DFT results

[DFT (r2SCAN)] ZrSiO₄ in I4₁/amd, calcium substituting for silicon (Ca_{Si}): N_unpaired (q = +4) = 0.0, N_unpaired (q = +3) = 1, N_unpaired (q = +2) = 0.0, N_unpaired (q = +1) = 1, N_unpaired (q = 0) = 0.0, N_unpaired (q = -1) = 1